HSE06 on r2SCAN geometries predicts that a Ga atom (bonded to 5 O at 1.83 to 2.10 Å) in a-InGaZnO₄ (cooling rate 3 K/ps) (non-defective cell, melt-quench realization 7) (remark: such values missed their lab check; a learned potential made the glass) has a ⁷¹Ga quadrupolar coupling constant C_Q of -7.4 MHz.

DFT (r2SCAN) gives a Ga atom (bonded to 4 O; 2.38 Å from the defect) at interstitial H (charge +1; as a hydroxyl; nearest metals Ga at 2.4 Å, Ga at 2.4 Å, Zn at 2.4 Å, Ga at 2.7 Å and Zn at 2.8 Å) in amorphous In-Ga-Zn oxide (In:Ga:Zn = 1:2:1) (remark: such values missed their lab check; a learned potential made the glass) a ⁷¹Ga quadrupolar coupling constant C_Q of 19.7 MHz and an EFG asymmetry parameter η of 0.51.